Simulation summary

We ran DFT (r2SCAN) on a MgLa<sub>2</sub>Al(110) slab [Fm-3m, No. 225] (10.8 Å thick) and found that its surface energy is 0.9 J/m^2.